Simulation summary

formula  space group  system  theory  result  experiment
FeCo2Pt  Cm  +1.5% uniaxial strain along [001]  PBE  distance from cobalt to the furthest atom in its first coordination sphere 2.771 Å; average lateral strain -0.368 %  -
ordered WS0.5Se1.5  No. 187  -3% strain applied along the [11-20] axis  PBE+D3(BJ)  elastic strain energy 11.96 meV/atom; stress along the uniaxial loading direction (positive for tension) -6.904 GPa  -
FePt3  No. 123  -0.8% strain applied along the [001] axis  PBEsol  unit cell dimension a 3.878 Å; lattice constant c 3.795 Å; crystallographic density D_x 18.66 g/cm³; nearest-neighbor distance averaged over all atoms 2.713 Å; min. Pt–1NN distance 2.713 Å; distance from platinum to the furthest atom in its first coordination sphere 2.742 Å  unstrained FePt3 (isoferroplatinum, Pm-3m): density 18.42 g/cm³ (calculated from X-ray cell)
ordered Hf0.5Ti0.5Si2  No. 22  -  PBE  unit cell dimension a 4.935 Å; b lattice parameter 8.451 Å; lattice constant c 8.773 Å; crystallographic density D_x 6.148 g/cm³; nearest-neighbor distance averaged over all atoms 2.597 Å  -